Calculated properties

GaVCl3 (R3c) / HSE06 / calculated direct gap E_g^dir: 3.69 eV
Sn2Ta2O7 (I-42d) / HSE06 / calculated direct gap E_g^dir: 2.34 eV / calculated energy gap including spin-orbit interaction: 2.16 eV / density ρ: 7.86 g cm⁻³ / signed distance to the hull of all other phases (positive above): 132 meV/atom; vs observed: Sn2Ta2O7 (sukulaite, Fd-3m): density 8.33 g/cm³ (synthetic)
La3Zn3SbAs2O3 (C2/m) / HSE06 / calculated direct gap E_g^dir: 1.47 eV / calculated energy gap including spin-orbit interaction: 1.26 eV / density ρ: 6.33 g cm⁻³ / signed distance to the hull of all other phases (positive above): 50 meV/atom
tungstic oxide (P6) / HSE06 / calculated direct gap E_g^dir: 3.84 eV; vs observed: WO3 (P21/c): smallest direct gap 3.5 eV (direct optical gap, photoelectrochemical)
Na2Ge(OH)6 (R-3) / HSE06 / calculated direct gap E_g^dir: 6.27 eV
NaSi2P3 (C2/c) / HSE06 / calculated direct gap E_g^dir: 1.51 eV
Hg2CdZnS4 (P-4m2) / r2SCAN / calculated direct gap E_g^dir: 0.44 eV
CaCoSc2SbI4 (R3m) / r²SCANh / calculated direct gap E_g^dir: 1.65 eV / calculated energy gap including spin-orbit interaction: 1.37 eV / density ρ: 4.67 g cm⁻³ / signed distance to the hull of all other phases (positive above): 39 meV/atom
LaTeI (Pnma) / HSE06 / calculated direct gap E_g^dir: 2.22 eV
Pb4CuV3O12 (P-3) / HSE06 / calculated direct gap E_g^dir: 2.72 eV / density ρ: 6.31 g cm⁻³ / signed distance to the hull of all other phases (positive above): 28 meV/atom
NaCu2Mn2V3O12 (C2/c) / HSE06 / calculated direct gap E_g^dir: 0.93 eV
MgSc6C2O6 (Fm-3m) / HSE06 / calculated direct gap E_g^dir: 0.64 eV
ordered Ba1.5Sr0.5In2O5 (P4_2/mmc) / HSE06 / calculated direct gap E_g^dir: 1.54 eV
barium silicofluoride (R-3m) / HSE06 / calculated direct gap E_g^dir: 10.30 eV
ilmenite-type CuVO3 (R-3) / HSE06 / calculated direct gap E_g^dir: 1.48 eV
BaZn2N2 (Pnma) / HSE06 / calculated direct gap E_g^dir: 1.81 eV / calculated energy gap including spin-orbit interaction: 1.81 eV
PdW4S8 (P6_3mc) / HSE06 / calculated direct gap E_g^dir: 1.70 eV / calculated energy gap including spin-orbit interaction: 1.04 eV
Sc2Zr3N6 (C2/m) / HSE06 / calculated direct gap E_g^dir: 2.06 eV
Ba4Sb6O19 (Pn-3) / HSE06 / calculated direct gap E_g^dir: 3.54 eV
beta-tin(II) selenide / HSE06 / calculated direct gap E_g^dir: 0.66 eV / calculated energy gap including spin-orbit interaction: 0.49 eV; vs observed: SnSe (Pnma): band gap 0.9 eV (approximate); SnSe (orthorhombic, Pnma): smallest direct gap 1.2 eV (300 K)
KYTe2 (R-3m) / HSE06 / calculated direct gap E_g^dir: 3.03 eV / calculated energy gap including spin-orbit interaction: 1.71 eV / density ρ: 4.46 g cm⁻³ / signed distance to the hull of all other phases (positive above): -142 meV/atom
Ba2BS6 (P21/c) / HSE06 / calculated direct gap E_g^dir: 3.24 eV / calculated energy gap including spin-orbit interaction: 3.24 eV
PbP2N4 (Pna2_1) / HSE06 / calculated direct gap E_g^dir: 4.17 eV / calculated energy gap including spin-orbit interaction: 3.65 eV
In3GaO6 (Pna21) / HSE06 / calculated direct gap E_g^dir: 2.93 eV / calculated energy gap including spin-orbit interaction: 2.93 eV / density ρ: 6.66 g cm⁻³ / signed distance to the hull of all other phases (positive above): 40 meV/atom